Simulation summary

| Crystal | Symmetry | System | Theory | Result |
|---|---|---|---|---|
| orthorhombic Ga(NH2)F2 | No. 38 | - | the Bethe-Salpeter equation (on r²SCAN's bands) | binding energy of the lowest singlet exciton by the Bethe-Salpeter equation 0.922 eV; height of the first bright exciton above the lowest singlet 0.000 meV; total oscillator strength of the first bright exciton 3.58 per nm³; best-polarised oscillator strength of the first bright exciton 10.7 per nm³; height of the lowest singlet exciton above the lowest triplet 231.6 meV |
| Ag4PbSI4 | P63mc | - | DFT-HSE06 | calculated least direct gap 2.06 eV |
| NaBe4P3 | Cmcm | - | r²SCAN+rVV10 | lowest optical vibration 107 cm⁻¹; highest vibration at Γ, with the longitudinal shift 639 cm⁻¹; frequency of Na in step with its own copies 175 cm⁻¹ |
| cubic K2CaGeCl6 | No. 225 | start: r²SCAN | G0W0@r²SCAN | least direct gap by G0W0 from r2SCAN 6.09 eV; excess of the least direct gap over the band gap by G0W0 from r2SCAN 0.00 eV |